{"compound": "bare bixbyite In2O3(111)", "system": "F atom (bonded to 3 In of the surface) of reacted MoF6 (split into F5MoO (with O from the slab, on In) and F (on In)), coverage 0.56 per nm²", "method": "r²SCAN ΔSCF on r²SCAN+rVV10 geometries", "remark": "its lab check passed, but had no case like this; other products may be lower", "EB(F 1s) (adsorbate-free surface E_vac = 0, calibrated to one experimental line) [eV]": 689.65}
{"compound": "amorphous 4:2:3 indium-gallium-zinc oxide", "system": "mean spectrum of 8 random O atoms, sample 6, generated by quenching, no defect introduced, smeared by 1 eV, energy axis anchored to the peak position measured for ZnO", "method": "r²SCAN with half a core hole", "remark": "such values missed their lab check; a learned potential made the glass", "O K-edge absorption onset at a cross section of 0.25 Mb [eV]": 531.72, "O K-edge XAS centroid (528–548 eV) [eV]": 538.83, "O K-edge XANES peak energy (peak 1 of 2) [eV]": 535.1, "photon energy of O K-edge absorption peak 2 of 2 [eV]": 537.7}
{"compound": "α-cristobalite SiO2(101) with 4.9 single silanols per nm²", "system": "band of the bend of OH bonded to Si (mixed with the motion of the slab's own bonds; one mode per cell) at the reacting site before the step O-HfCl3* + H → O-HfCl2* + HCl (earlier: HfCl4 binds at O-H and loses Cl as HCl), 1.6 nm² cell", "method": "GGA-PBEsol", "remark": "such values missed their lab check in r2SCAN+rVV10; less sure, as it couples to atoms that were held", "vibrational frequency in the harmonic approximation [cm-1]": 837}
{"compound": "[Fe(C5H8NO4)(OH)(H2O)3]+ in water", "system": "octahedral, sextet, ligand bound by 1 amine N and 1 carboxyl O, protonated at carboxyl O; ligand, in any protonation state: L-glutamate", "method": "B3LYP-D4/C-PCM with 12 explicit outer waters", "mean Fe–O_carboxyl distance [Å]": 2.063, "avg. d(Fe–N_amine) [Å]": 2.161, "average Fe–OH bond length [Å]": 1.897, "d_avg(Fe–OH₂) [Å]": 2.087, "nHB donated to outer-shell waters": 8, "number of HOH···solute hydrogen bonds from the outer waters": 5}
{"compound": "Ir substituting for one Zr atom at a depth of 1.1 Å in Si-terminated ZrSi2(021)", "system": "axes c < a < b", "method": "RPBE on rescaled rev-vdW-DF2 geometries", "remark": "the same calculation in rev-vdW-DF2 missed its lab check on pure metals", "energy to replace one zirconium atom with iridium using the elemental solids as reservoirs [eV]": 1.04, "seg. energy (ref. like site at depth 4.6 Å, negative favors this site) [eV]": -1.59}
{"compound": "Al2SiO5 in non-crystalline form", "system": "reaction Al-O + HCl → Al-Cl + H-O of one molecule with one Al-O bond, average of 3 typical bonds", "method": "rev-vdW-DF2 on r²SCAN+rVV10 geometries", "remark": "the same calculation in r2SCAN+rVV10 missed its lab check on reaction energies; a learned potential made the glass; the search is unsure in glasses with a metal; many such bonds gave no path; at some sites the attacked bond doesn't fully break", "energy of the product minus that of the free molecule plus the empty glass [eV]": 1.55}
{"compound": "beta-Ga2O3", "space_group": "C2/m", "system": "Ca on Ga's site next to Cl on O's site, in its lowest form at each charge", "method": "r²SCAN", "remark": "the supercell may bias an open shell's anisotropy; not checked against measurements", "dE_f/dε_∥ ((001) biaxial strain, tension positive, charge state +2, EF = E_VBM) [meV/%]": -333, "rate of change of formation energy with axial tensile strain, stress applied along [100] only, charge +2, electron chemical potential at the valence band maximum [meV/%]": -63}
{"compound": "product-complex minimum on the gas-phase potential energy surface for the protolysis TaH3I2 + H2 → TaH4I + HI", "system": "calculated as a singlet", "method": "ωB97X-D3(BJ)", "r(H–I) for the bond made in the reaction [Å]": 1.62, "H-I MBO (bond formed on reaction)": 0.94}